LiAg2In2 (R-3m)
functional: GGA-PBE
remark: doubtful: the cell and its end members may not have kept one structure
E_mix (ref. Li3In2 and Ag3In2, both R-3m): -50.36 meV per atom